Computed values

compound & symmetry & system & theory & remark & result \\
\hline
C8H6Te2 & P2_1/c & P = 1.5 GPa & DFT (r2SCAN) & - & calculated band gap 1.93 eV \\
A15 AlNb3 & - & P = 3 GPa & DFT (r2SCAN) & - & volume 17.1 Å³/atom \\
Ga2SeSTe & Cc & - & hybrid DFT (HSE06) & - & mean electron effective mass 0.39 m_e \\
TiCdRb2O4 & I-4 & at the lattice parameters of K2CdTiO4 & MACE-MPA-0 (machine-learned potential) & doubtful: it relaxed to a cell whose proportions differ from the given one's by over 8% & elastic constant C11 99.89 GPa; elastic constant C12 51.71 GPa; elastic constant C13 58.24 GPa; elastic constant C33 43.69 GPa; elastic constant C44 16.05 GPa \\
AgCo4WNb2 & Pmmm & uniaxial strain ε = -1.5% along [100] & DFT-PBEsol & - & volume 13.1 Å³/atom \\
rock-salt LaN & Fm-3m & at 3 GPa & hybrid DFT (HSE06) & - & calculated band gap 0.64 eV \\
NbPt2Ni & I4/mmm & on the lattice of HfPt2Ni & DFT (r2SCAN) & - & bulk modulus 213 GPa \\
WMnCaO6 & P312 & - & DFT (r2SCAN) & - & shear modulus (Hill average) 57.16 GPa; Young's modulus (Hill average) 147.8 GPa; elastic constant C11 267.8 GPa; elastic constant C12 119.1 GPa; elastic constant C13 67.72 GPa; elastic constant C33 127.3 GPa \\
Mg4Zn3O7 & R-3m & -3% biaxial strain in the (0001) plane, other dimensions held & rigid-ion Morse (force field) & - & energy relative to the unstrained cell 24.57 meV/atom; mean in-plane stress, positive in tension -15.18 GPa \\
AlGaN2 & P-3m1 & - & rev-vdW-DF2 & - & formation energy -0.86 eV/atom \\
RuIr5Ta2Ge4 & I4/mmm & (001) in-plane biaxial strain of +2.4%, no out-of-plane cell relaxation & r²SCAN+SOC & - & density of states within about 0.4 eV of the Fermi level 0.524 states/eV per atom \\
MnNi2 & P-3m1 & - & DFT (r2SCAN) & not the ground state & net magnetic moment 1.68 μB/atom \\
Cu4Ag3Sn3 & P3m1 & -4.5% biaxial strain in the (0001) plane & DFT-PBEsol & - & density of states within about 0.2 eV of the Fermi level 0.368 states/eV per atom; energy relative to the unstrained cell 25.34 meV/atom; mean in-plane stress, positive in tension -5.058 GPa \\
Cu2PbO2 & I4_1/amd & - & mBJ & - & mean electron effective mass 0.39 m_e \\
InSrAs & P-6m2 & - & PET-OMAD-S (machine-learned potential) & - & formation energy -0.58 eV/atom \\
GaAl3Pt10Y2 & Amm2 & - & optB88-vdW & doubtful: it includes the strain energy of another functional's geometry & formation energy -1.01 eV/atom \\